Computed values

Compound  Symmetry  System  Functional  Remark  Result
anatase titanium dioxide  I4_1/amd  N–N defect pair (N_O–N_O), charge +2, Ci but nearly C2h symmetry  HSE06 at r2SCAN's lattice  -  bond length N-N (at the defect) 1.223 Å
cubic scandium oxide  -  N–N defect pair (N_O–N_O), q = +3, point group C1  RPBE at r2SCAN's lattice  -  bond length N-N (at the defect) 1.187 Å
bare AlN(10-10)  -  surface N atom (bonded to N and 4 Al; 0.9 Å below the adsorbate-free surface's top heavy atom) beside reacted F2 (split into 2 × F (on Al)), coverage 1.08 per nm²  r2SCAN+rVV10  other products may be lower  bond length N-N 1.74 Å; shortest bond length N-Al 1.88 Å; longest bond length N-Al 1.97 Å